First-principles data

Rb₅PF₂ (P4/mmm, tetragonal)
functional: PET-MAD-S 1.6+D3(BJ) (machine-learned potential)
remark: without LO-TO splitting
top optical phonon: 219 cm-1

ZrAgS₂ (R3m, rhombohedral)
functional: DFT-LDA
remark: without LO-TO splitting
top optical phonon: 336 cm-1

AlTc₂ (I4/mmm, tetragonal), -2.25% uniaxial strain along [001]
functional: DFT (PBEsol)
remark: without LO-TO splitting
top optical phonon: 355 cm-1

CoTe (P63/mmc), +1.5% biaxial strain in the (0001) plane
functional: MACE-MPA-0 (machine-learned potential)
remark: without LO-TO splitting
top optical phonon: 220 cm-1